| Compound | Symmetry | Case | Theory | Remark | Result |
|---|---|---|---|---|---|
| pair of neutral B and La atoms in vacuum | - | for the lowest-energy unrestricted determinant found | scalar-relativistic r2SCAN | - | number of spin-up minus spin-down electrons with the atoms 1.2 Å apart 0.00; number of spin-up minus spin-down electrons with the atoms 1.3 Å apart 0.00; number of spin-up minus spin-down electrons with the atoms 1.4 Å apart 0.00; number of spin-up minus spin-down electrons with the atoms 1.5 Å apart 0.00; number of spin-up minus spin-down electrons with the atoms 1.6 Å apart 0.00; number of spin-up minus spin-down electrons with the atoms 1.8 Å apart 0.00 |
| pair of neutral S and Tl atoms in vacuum | - | lowest-energy state found, zero impact parameter, as a function of c.m. collision energy | scalar-relativistic r2SCAN | not checked against measurements; lacks spin-orbit coupling, which matters here | minimum interatomic separation R_min in a collision at 1 eV 1.809 Å; minimum interatomic separation R_min in a collision at 3 eV 1.733 Å; minimum interatomic separation R_min in a collision at 10 eV 1.576 Å; minimum interatomic separation R_min in a collision at 30 eV 1.362 Å; minimum interatomic separation R_min in a collision at 100 eV 1.087 Å |
| pristine ruthenium (0001) substrate | - | Br atom (bonded to 3 Ru of the surface; one of 3 alike) of reacted SiBr4 (split into BrSi (on Ru) and 3 × Br (on Ru)), areal coverage of 0.99 per square nanometer | r2SCAN ΔSCF on r2SCAN+rVV10 geometries | its lab check passed, but had no case like this; other products may be lower | Br 3d5/2 binding energy (referenced to the Fermi level, calibrated to one measured line) 69.25 eV |
| Sr₅Ti₄O₁₃ in the Ruddlesden-Popper structure | - | (001) film clamped to the lattice of SrMoO3, space group Cmc21, the ideal Ruddlesden-Popper cell's axes a ≤ b, single domain at 0 K and fixed strain | LDA | the same calculation in r2SCAN+rVV10 missed its lab check; the cell is polar, so this may be a frozen ferroelectric's response | lowest principal static dielectric constant 34.5; second-largest eigenvalue of the total (electronic + ionic) dielectric tensor 94.2; static dielectric constant κ along the highest-permittivity principal axis 138 |
| nickel monosilicide | Pnma | vacancy-mediated migration of cobalt, Si sublattice, paired with V_Si, lattice parameters b < a < c | optB86b-vdW on r2SCAN geometries | not checked against measurements | vacancy–solute binding energy, positive for attraction -0.18 eV |
| α-quartz SiO2 | P3221 | As on Si's site, net spin 0 μB at charge +1 and 1 μB at charge 0 | r2SCAN | one charge is never the lowest (negative U); such energies were too low in their lab check | vertical emission energy for radiative electron capture at charge state +1 0.89 eV; optical ionization energy (vertical) for electron detrapping from charge 0 5.83 eV; vertical photoluminescence energy for hole capture at charge 0 0.78 eV; vertical optical transition energy for hole ionization at q = +1 5.72 eV |
| an isolated pair of neutral Co and Se atoms | - | lowest electronic state found | scalar-relativistic r2SCAN | - | HOMO energy at 0.6 Å -4.53 eV; HOMO energy at 0.7 Å -5.68 eV; HOMO energy at 0.8 Å -6.00 eV; HOMO energy at 0.9 Å -5.15 eV; HOMO energy at 1 Å -4.79 eV; HOMO energy at 1.1 Å -5.24 eV |
| an O vacancy near the interface of amorphous SiO2 on amorphous InGaZnO4 | - | 2.2 Å into the amorphous InGaZnO4 from interface 1 | TASK | one site in one model; a metastable level in HSE06; the same calculation in HSE06 missed its lab check | ε(+1/0) − E_VBM, a-InGaZnO₄ 1.12 eV |
| amorphous HfO2 between W(110) electrodes | - | O atom (bonded to 4 Hf at 2.18 to 2.25 Å; 4.1 Å into the amorphous HfO2 from the electrode's outer plane) in a stack | r2SCAN ΔSCF | atoms' shifts narrowly missed their lab check; one small model of the interface; the stack has a lower, rebuilt form; the shift's zero is unsure by a few tenths of an eV | O 1s XPS chemical shift referenced to the average binding energy of amorphous HfO₂ sites 3 to 5.5 Å from the metal 0.16 eV |
| pair of neutral K and Au atoms in vacuum | - | lowest state found, E(AB) − E(A) − E(B) | scalar-relativistic LDA | not checked against measurements | pair potential V(r) at r = 2.2 Å -2.113 eV; pair potential V(r) at r = 2.4 Å -2.846 eV |
| bare Cu(111) versus amorphous SiO2 with 4.1 F per nm² | - | initial uptake of HfCl4 with no inhibitor, P_prec = 10 Pa | transition-state theory on r2SCAN+rVV10 (no better than guessing on published processes) | this method missed its lab check on sticking probabilities; first steps on ideal surfaces, not a film's selectivity; one patch of a glass that a learned potential made; the limits are for a further step that takes 1 s or no time; the slab has a lower form; this approach missed its lab check on selectivity | lower limit of log10 of the uptake rate on Cu(111) over that on fluorinated SiO2 (150 °C) 6.7; lower limit of log10 of the uptake rate on Cu(111) over that on fluorinated SiO2 (250 °C) 3.1; lower limit of log10 of the uptake rate on Cu(111) over that on fluorinated SiO2 (350 °C) 0.7; upper limit of log10 of the uptake rate on Cu(111) over that on fluorinated SiO2 (150 °C) 12.4; upper limit of log10 of the uptake rate on Cu(111) over that on fluorinated SiO2 (250 °C) 12.9; upper limit of log10 of the uptake rate on Cu(111) over that on fluorinated SiO2 (350 °C) 13.6 |
| silver | Fm-3m | substitutional Cd on the Ag site at the maximum of the generalized stacking fault energy (GSFE) curve for 1/6[11-2] slip on the (111) plane | r2SCAN | - | Bader charge on Cd at the site closest to the fault plane 0.33 e; shortest interatomic distance from Cd at the site adjacent to the fault plane (closest site) 2.855 Å; Bader charge of Cd far from the fault 0.33 e; shortest bond length of Cd in the bulk-like region away from the fault 2.916 Å; relaxation volume far from the fault 2.6 Å^3 |
| clean TiSi₂(001) with the C54 structure | - | reaction HfCl4 → HfCl3* + Cl* at a full inhibitor layer of acetylacetone (enol) (bound by Hacac → C5H7O2* + H*; 2.6 per nm²), 1.57 nm² periodic slab model | r2SCAN+rVV10 | not checked against measurements; an unconfirmed saddle; other bonds change too; the inhibitors move aside, over an unknown barrier; the slab has a lower form | transition-state energy referenced to the reactants at infinite separation 0.34 eV; ΔE‡ (from the adsorbed state) 0.89 eV; ΔE‡ shift of the TS level by the inhibitor (inhibited − uninhibited, best site on each) 3.74 eV |
| Si-C bond breaking by HF₂⁻ in the water-solvated SiF₃-CH₃ cluster model of a low-permittivity organosilicate | - | explicit solvation by 3 further H2O, 1 mol dm⁻³ etchant, by an associative mechanism | DLPNO-CCSD(T)/CBS//B3LYP-D4 plus ωB97M-V/SMD solvation | this method missed its lab check | Gibbs free energy barrier at 25 °C (largest rise from the reactants or any preceding minimum) 120.2 kJ/mol; log10 of the per-bond transition state theory rate in s⁻¹ at 25 °C in 1 M etchant -8.3 |
| gas-phase dissociative electron attachment e⁻ + Sc(SiMe3)Cl2 → Sc(SiMe3)Cl⁻ + Cl | - | - | PBE0-D3(BJ)//ωB97X-D3(BJ) | not checked against measurements; a ground state's spin is unsure | thermodynamic energy threshold E_thr at 0 K 4.05 eV |
| IGZO | P2/m | (V_Zn–Ga_Zn) defect complex, Ga and Zn ordered in rows, charge 0, spin 1/2, about Cs symmetry, nucleus: O with 1 Zn at 2.02 Å and 3 In at 2.15 to 2.19 Å, 2.71 Å from the atom with the most spin | r2SCAN on HSE06 geometries | this charge is never the stable one; in a test radical the isotropic part was over 25% off the all-electron value | a_iso(¹⁷O) -3.29 MHz; ¹⁷O dipolar hyperfine coupling T (A∥ = a_iso + 2T) -11.5 MHz |
| an O vacancy holding two H in amorphous In-Ga-Zn oxide (In:Ga:Zn = 4:2:3) | - | mean over sites | HSE06 | a learned potential made the glass; not checked against measurements; the RPA puts such levels lower in energy | (+2/0) charge transition level below the CBM -0.80 eV; thermodynamic transition level ε(+2/0) measured downwards from the CBM, after any downhill hop in each charge state -0.75 eV |
| Nb on W's site beside N on Se's site in free-standing monolayer 2H-WSe2 | - | - | HSE06 | - | ground-state charge for electron chemical potential at midgap -1 e; most positive thermodynamically stable charge 0.00 e; smallest stable q (signed) -2 e |
| gas-phase silylation Ti(N(CH3)2)2Cl2 + SiH4 → Ti(N(CH3)2)(SiH3)Cl2 + HN(CH3)2 | - | - | PBE0-D3(BJ)//ωB97X-D3(BJ) | not checked against measurements | enthalpy of the singlet transition state relative to the separated reactants at 298 K 123.3 kJ/mol |
| amorphous Al₂O₃ surface with an OH density of 7.2 nm⁻² | - | octylphosphonic acid adsorbed, surface cell area 2.22 nm², p = 10 Pa | transition-state theory on rev-vdW-DF2//r2SCAN+rVV10 | not checked against measurements; includes a surface proton's move; one patch of a glass that a learned potential made; the slab has a lower form | log10 of the fractional coverage of physisorbed or chemisorbed intact molecules in equilibrium with the gas at 250 °C, not counting reactions 0.0 |
| ScF3(100) at its fivefold site | - | reaction ScI2* + F* + SiI4(g) → ScI3* + SiFI3(g) at a top Sc atom (originally bonded to 5 F), 1.62 nm² cell | rev-vdW-DF2//r2SCAN+rVV10 | not checked against measurements; a state may be metastable | reaction energy for uptake of the ligand 0.78 eV |
| a free-standing (001) film of 6 cation layers cut from tetragonal (P42/nmc) HfO2 | - | indexed on a 3.6 × 3.6 × 5.2 Å cell, with 1 HF taken up on each face per 25 Å² cell | one-shot HSE06 on r2SCAN+rVV10 orbitals and geometries | not checked against measurements | total energy of the corresponding bulk phase relative to the bulk m-phase (P21/c) 155.5 meV per cation |
| reaction IrCp(CO)2* → Ir(cyclo[CCHCHCHCH])(CO)2* + H* on Ir(211) | - | - | r2SCAN+rVV10//rev-vdW-DF2 | this method puts whole depositions too far uphill; a pose with a barely broken bond is lower | reaction energy with each species adsorbed separately -0.89 eV |
| SiMe2(NMe2)2 adsorbed on bare rutile TiO2(110) | - | molecularly adsorbed at 0.87 per nm² | HSE06-D3//r2SCAN+rVV10 | not checked against measurements; depends on the slab's thickness | adsorption energy E_ads (negative = exothermic) -1.56 eV |
| bond scission of adsorbed CHCCHCHCCH that gives CHCCHCHCC* and H* on molybdenum (111) | - | - | r2SCAN+rVV10//rev-vdW-DF2 | the same calculation in rev-vdW-DF2 missed its lab check | barrier height from the adsorbed reactant to the transition state 0.57 eV; transition-state energy referenced to the vapor-phase reactant -7.32 eV |
| the gas-phase reaction cyclo[C(CH(CH3)2)CH2CH2C(CH3)CHCH] → cyclo[C(C(CH3)2)CH2CHC(CH3)CHCH] + H2 | - | - | transition-state theory on r2SCAN-D4//PBE0-D3(BJ) with Lindemann falloff | the same calculation in ωB97M-V missed its lab check on main-group rates | log10(k/s⁻¹) at 300 °C and 100 Pa N₂ -23.8 |
| the reaction SiClF2* → SiF2* + Cl* on Si-terminated CoSi2(111) | - | - | harmonic transition-state theory on r2SCAN+rVV10//rev-vdW-DF2 | the same calculation in rev-vdW-DF2 missed its lab check on barriers | log10 of the forward rate constant in s⁻¹ at 200 °C 8.7; log10 of the forward rate constant in s⁻¹ at 300 °C 9.4; log10 of the forward rate constant in s⁻¹ at 400 °C 9.9; log10 of the reverse rate coefficient in s⁻¹ per surface site at 300 °C, for unit coverages of the reacting species 10.3 |
| indium-doped AlN, hexagonal BN-like polymorph with planarity enforced, 33.3% cation-site doping | - | εxx = εyy = +3% referred to the wurtzite phase's (0001) plane, one SQS realization, Al₃₂In₁₆N₄₈ | r2SCAN | not checked against measurements | a lattice parameter 3.345 Å; lattice parameter c 4.676 Å |
| (111) surface of silicon with every outermost atom terminated by a single fluorine atom | - | etch step (*Si)SiF3 + H2O(g) → *SiH + SiF3(OH)(g) (H2O breaking the last Si-Si back bond; once the site has reacted with 2 F2), lateral cell size: 1.15 nm² | rev-vdW-DF2//r2SCAN+rVV10 | not checked against measurements; an adsorbed atom starts beneath the surface; may include the relief of strain in an etched pit; other bonds change too | energy of reaction for infinitely separated reactants and products -1.46 eV; reaction energy from separated reactants to adsorbed products -1.84 eV; desorption energy E_des of the volatile product 0.38 eV |
| the reaction SiH2I2* → SiH2I* + I* on Si-terminated tetragonal WSi2(112) | - | - | harmonic transition-state theory on optB88-vdW//rev-vdW-DF2 | the same calculation in rev-vdW-DF2 missed its lab check on barriers | log10 of the forward rate constant in s⁻¹ at 200 °C 10.6; log10 of the forward rate constant in s⁻¹ at 300 °C 10.9; log10 of the forward rate constant in s⁻¹ at 400 °C 11.2; log10 of the reverse rate coefficient in s⁻¹ per surface site at 300 °C, for unit coverages of the reacting species -1.5; log10 of the reaction probability per incident gas molecule at 300 °C -0.4 |
| Mo(C6H6)2 adsorbed on β-Si3N4(0001) with 6.0 F and 6.0 NH per nm² | - | coverage 0.67 per nm², intact | rev-vdW-DF2//r2SCAN+rVV10 | not checked against measurements | adsorption energy E_ads (negative = exothermic) -0.43 eV |
| amorphous In-Ga-Zn-O (In:Ga:Zn = 3:2:1) | - | O atom (bonded to 3 In and 1 Ga at 1.85 to 2.32 Å), defect-free quenched configuration #2 | r2SCAN | such values missed their lab check; a learned potential made the glass; the sign means little, as η is near 1 | ¹⁷O quadrupolar coupling constant C_Q -2.69 MHz; ηQ 0.97 |